First-principles data

| Compound | Case | Functional | Remark | Bond length O-Si [Å] | Bond length O-Hf (to the adsorbate) [Å] |
|---|---|---|---|---|---|
| α-cristobalite SiO2(101) surface with 4.9 single silanol groups per nm² | surface O atom (bonded to Si, and to Hf of the adsorbate; 0.4 Å below the adsorbate-free surface's top heavy atom) beside the adsorbed product of the step Hf-O-H* + ZrCl4 → Hf-O-ZrCl3* + HCl (earlier: HfCl4 binds at O-H and loses Cl as HCl, then H2O replaces the grafted group's Cl with OH, releasing HCl (three times)), adsorption density 0.61 nm⁻² | r²SCAN+rVV10 | the product may have lower forms | 1.62 | 1.93 |